Mn$_2$PbTl$_3$Cl$_9$ (P$\bar{3}$m1) by r²SCAN + spin-orbit coupling -> magnetic anisotropy energy density -0.0036 MJ/m³, magnetic anisotropy energy (MAE) -0.0048 meV per magnetic atom
CuPd$_2$Rh (P4/mmm) by r²SCAN + spin-orbit coupling -> magnetic anisotropy energy density 0.27 MJ/m³, magnetic anisotropy energy (MAE) 0.093 meV per magnetic atom, magnetic anisotropy field H$_K$ 1.7 T, magnetic hardness parameter κ 1.44